Calculated properties

Task: estimate the mTASK result for As1 Na2 P1 Si1 (space group Ima2).
Answer: calculated direct band gap 2.614 eV

Q: What does r²SCAN give for Cd2 O8 Zr3 (space group C2/m)?
A: The electron band mass is 0.49 m_0.

Q: What does PBEsol give for Ge3 Se8 Sr2 (space group C2/m)?
A: The density of electronic states g(E) within roughly 0.4 eV on either side of the Fermi level is 0.324 states/eV per atom.

Q: What does TASK give for Be1 Cd5 S4 Te2 (space group P3m1)?
A: The calculated direct band gap is 1.068 eV.